DFT (r2SCAN) predicts that SrPdCu4 [F-43m, cubic] has a cell volume per atom of 15.4 Å^3/atom. DFT-PBEsol gives GaAlP2 [I-42d] (remark: without LO-TO splitting) a maximum zone-center phonon frequency (no LO-TO splitting) of 439 cm-1.